First-principles data

Ga₃CuAs₂Se₂ in P4̄m2 was studied in r²SCAN, where its compression modulus equals 71 GPa.
Within r²SCAN, Ca₄Re₇O₂₈ (calcium rhenium oxide) in C2/c is found to have a compression modulus of 40 GPa.